When MnLi₃As₂ (Ibam, No. 72) is calculated with DFT-PBE, the ΔEf is -0.52 eV per atom. We ran DFT (r2SCAN) on Ni3PbSbS2 (R-3m) and found that its ΔEf is -0.35 eV per atom. We ran DFT (r2SCAN) on AuPtMgSc (F4̄3m, No. 216) and found that its ΔEf is -0.94 eV per atom. We ran DFT-PBE on SnKF₅ (P6₃/mmc, No. 194) and found that its ΔEf is -2.55 eV per atom. When MoWRa₂O₆ (R3̄m, No. 166) is calculated with r²SCAN+U, the ΔEf is -2.59 eV per atom. When W₃S₁₄ (Cm, No. 8) is calculated with r²SCAN+rVV10, the ΔEf is -0.44 eV per atom. When Cd4Ga3Al5S16 (I-4) is calculated with r²SCANh, the ΔEf is -1.07 eV per atom. When BiRhCa (Pnma, No. 62) is calculated with DFT (r2SCAN), the ΔEf is -0.65 eV per atom. We ran DFT (r2SCAN) on HfCuGa (P63/mmc) and found that its ΔEf is -0.42 eV per atom. We ran DFT (r2SCAN) on AlCuHf (Cmcm, No. 63) and found that its ΔEf is -0.40 eV per atom. We ran DFT (r2SCAN) on U₃P₃S (R3̄, No. 148) and found that its ΔEf is -1.32 eV per atom. We ran DFT (r2SCAN) on KFe2As2 (I4/mmm) and found that its ΔEf is -0.40 eV per atom. We ran DFT (r2SCAN) on SnRh₂Y (Fm3̄m, No. 225) and found that its ΔEf is -0.81 eV per atom. We ran hybrid DFT (HSE06) on FeSbO4 (I41md) and found that its ΔEf is -1.55 eV per atom. We ran r²SCAN+rVV10 on HgTlSeS (C2, No. 5) and found that its ΔEf is -0.27 eV per atom. We ran DFT (r2SCAN) on AlTc₂Nb (Fm3̄m, No. 225) and found that its ΔEf is -0.41 eV per atom. We ran DFT (r2SCAN) on Gd2ZnSi3 (P63/mmc) and found that its ΔEf is -0.69 eV per atom. When HfZr2O6 (P42/nmc) is calculated with DFT (r2SCAN), the ΔEf is -3.73 eV per atom. When C14 Os₂Tm is calculated with DFT-PBE, the ΔEf is -0.35 eV per atom. When Rb3LaF6 (P-31c) is calculated with DFT (r2SCAN), the ΔEf is -3.48 eV per atom. We ran DFT (r2SCAN) on Ba3Pt3F16 (P-1) and found that its ΔEf is -2.67 eV per atom. We ran DFT (r2SCAN) on NbTlO₃ (R3̄, No. 148) and found that its ΔEf is -2.33 eV per atom. When VMnO₄ (P2₁/c, No. 14) is calculated with r²SCAN+rVV10, the ΔEf is -2.39 eV per atom. We ran DFT (r2SCAN) on ScCaNaF₆ (P3̄, No. 147) and found that its ΔEf is -3.96 eV per atom. We ran DFT (r2SCAN) on Cr₄GaCuS₈ (F4̄3m, No. 216) and found that its ΔEf is -0.99 eV per atom. We ran DFT (r2SCAN) on FeN (Pm3̄m, No. 221) and found that its ΔEf is 0.33 eV per atom. We ran DFT (r2SCAN) on Ti6WB2 (Cmmm) and found that its ΔEf is -0.32 eV per atom. When Ga₂TlNaSe₄ (I422, No. 97) is calculated with r²SCAN+rVV10, the ΔEf is -0.83 eV per atom. When CoHf₃N (Cmcm, No. 63) is calculated with r²SCAN+rVV10, the ΔEf is -1.04 eV per atom. When V4W3Os5 (P4/mmm) is calculated with DFT (r2SCAN), the ΔEf is -0.14 eV per atom. When GaZn₂CuTe₄ (I4̄2m, No. 121) is calculated with r²SCANh, the ΔEf is -0.51 eV per atom. When SnNi₂Y₂ (P4/mbm, No. 127) is calculated with DFT (r2SCAN), the ΔEf is -0.57 eV per atom.